With r2SCAN with HSE06 band edges, we obtain for Zn_Ta in B-Ta2O5 (C2/c, no. 15) a ZPL (e⁻ capture at q = +1) of 3.15 eV, a relaxation energy for electron capture in charge state +1 of 2.79 eV, an average phonon energy ⟨ħω⟩ for electron trapping at a defect of charge +1 of 28 meV, a lower bound on the electron–phonon coupling strength (Huang–Rhys S) for electron capture at defect charge +1 of 100.3 and a classical barrier for electron capture by multiphonon emission at a center of charge +1 of 0.01 eV.
Calculations on P_Al in AlSb with HSE yield a ZPL (e⁻ capture at q = +1) of 1.03 eV, a relaxation energy for electron capture in charge state +1 of 0.13 eV, an average phonon energy ⟨ħω⟩ for electron trapping at a defect of charge +1 of 29 meV, a lower bound on the electron–phonon coupling strength (Huang–Rhys S) for electron capture at defect charge +1 of 4.6, a classical barrier for electron capture by multiphonon emission at a center of charge +1 of 1.49 eV and a vertical emission energy for radiative electron capture by the +1 state of 0.89 eV.
With r2SCAN with HSE06 band edges + a polaron self-interaction correction, we obtain for Ir_Al in AlAs a ZPL (e⁻ capture at q = +1) of 1.23 eV, a relaxation energy for electron capture in charge state +1 of 0.23 eV, an average phonon energy ⟨ħω⟩ for electron trapping at a defect of charge +1 of 29 meV, a lower bound on the electron–phonon coupling strength (Huang–Rhys S) for electron capture at defect charge +1 of 7.9, a classical barrier for electron capture by multiphonon emission at a center of charge +1 of 1.08 eV and a spectral width of the emission at T = 300 K (e⁻ capture, initial q = +1) of 0.27 eV.
Calculations on Si on S's site in 3R-MoS2 (R3m) (on the 3a site with 3 Mo neighbours at a mean 2.40 Å) with HSE (remark: a lower state may be missing) yield a ZPL (e⁻ capture at q = 0) of 1.01 eV, a relaxation energy for electron capture in charge state 0 of 0.13 eV, an average phonon energy ⟨ħω⟩ for electron trapping at a defect of charge 0 of 40 meV, a lower bound on the electron–phonon coupling strength (Huang–Rhys S) for electron capture at defect charge 0 of 3.3, a classical barrier for electron capture by multiphonon emission at a center of charge 0 of 1.45 eV and a vertical emission energy for radiative electron capture by the 0 state of 0.88 eV.
With DD-RSH-CAM, we obtain for N on O's site in ZnInGaO4 (R3m) (on the 3a site with 3 Ga neighbours at a mean 1.91 Å) (remark: this method missed its lab check on levels) a zero-phonon line (ZPL) for hole capture at q = -1 of 3.58 eV, a d_FC (hole capture, initial charge state -1) of 1.08 eV, a mean phonon energy ħω for hole capture at q = -1 of 55 meV, a lower bound on the HR factor for hole capture at charge -1 of 19.6, a classical barrier ΔE_b for non-radiative hole capture in the -1 charge state of 1.44 eV and a luminescence peak if a centre of charge -1 captures a hole radiatively of 2.50 eV.
With DD-RSH-CAM, we obtain for Ag_i in ordered In0.125Al0.875N (Cm, no. 8) (an ordered alloy) (remark: a lower state may be missing; this method missed its lab check on levels) a ZPL (e⁻ capture at q = +2) of 4.43 eV, a relaxation energy for electron capture in charge state +2 of 0.61 eV, an average phonon energy ⟨ħω⟩ for electron trapping at a defect of charge +2 of 71 meV, a lower bound on the electron–phonon coupling strength (Huang–Rhys S) for electron capture at defect charge +2 of 8.5, a classical barrier for electron capture by multiphonon emission at a center of charge +2 of 6.00 eV and a vertical emission energy for radiative electron capture by the +2 state of 3.82 eV.
With HSE, we obtain for Ta on Cd's site in wurtzite CdS (P63mc) a ZPL (e⁻ capture at q = +3) of 1.25 eV, a relaxation energy for electron capture in charge state +3 of 0.38 eV, an average phonon energy ⟨ħω⟩ for electron trapping at a defect of charge +3 of 39 meV, a lower bound on the electron–phonon coupling strength (Huang–Rhys S) for electron capture at defect charge +3 of 9.8, a classical barrier for electron capture by multiphonon emission at a center of charge +3 of 0.49 eV and a vertical emission energy for radiative electron capture by the +3 state of 0.87 eV.
With r2SCAN+rVV10 with HSE06 band edges, we obtain for Nb on In's site in zinc-blende InP (F-43m) a ZPL (e⁻ capture at q = +1) of 0.76 eV, a relaxation energy for electron capture in charge state +1 of 0.15 eV, an average phonon energy ⟨ħω⟩ for electron trapping at a defect of charge +1 of 28 meV, a lower bound on the electron–phonon coupling strength (Huang–Rhys S) for electron capture at defect charge +1 of 5.2, a classical barrier for electron capture by multiphonon emission at a center of charge +1 of 0.63 eV and a spectral width of the emission at T = 300 K (e⁻ capture, initial q = +1) of 0.22 eV.
With r2SCAN with HSE06 band edges + a polaron self-interaction correction, we obtain for Ba_Al in α-Al2O3 (remark: this method missed its lab check on levels) a ZPL (e⁻ capture at q = 0) of 5.61 eV, a relaxation energy for electron capture in charge state 0 of 1.27 eV, an average phonon energy ⟨ħω⟩ for electron trapping at a defect of charge 0 of 89 meV, a lower bound on the electron–phonon coupling strength (Huang–Rhys S) for electron capture at defect charge 0 of 14.3, a classical barrier for electron capture by multiphonon emission at a center of charge 0 of 3.69 eV and a spectral width of the emission at T = 300 K (e⁻ capture, initial q = 0) of 0.82 eV.
With r2SCAN with HSE06 band edges, we obtain for C_Al in Al3YN4 (Cm, no. 8) (an ordered alloy, on the 2a site with 4 N neighbours at a mean 1.96 Å) (remark: this method missed its lab check on levels) a zero-phonon line (ZPL) for hole capture at q = -1 of 2.53 eV, a d_FC (hole capture, initial charge state -1) of 1.16 eV, a mean phonon energy ħω for hole capture at q = -1 of 68 meV, a classical barrier ΔE_b for non-radiative hole capture in the -1 charge state of 0.40 eV and a FWHM at 300 K of the luminescence from hole capture by a centre of charge -1 of 0.71 eV.
With HSE, we obtain for Ag on Ga's site in α-Ga2O3 (R-3c) a zero-phonon line (ZPL) for hole capture at q = -1 of 2.40 eV, a d_FC (hole capture, initial charge state -1) of 0.96 eV, a mean phonon energy ħω for hole capture at q = -1 of 56 meV, a lower bound on the HR factor for hole capture at charge -1 of 17.1, a classical barrier ΔE_b for non-radiative hole capture in the -1 charge state of 0.55 eV and a luminescence peak if a centre of charge -1 captures a hole radiatively of 1.45 eV.
With r2SCAN with HSE06 band edges, we obtain for La_Ge in ordered Ge0.25Si0.75 (P-4m2, no. 115) (an ordered alloy) (remark: a charge may not be stable; this method missed its lab check on levels) a zero-phonon line (ZPL) for hole capture at q = -1 of 0.49 eV.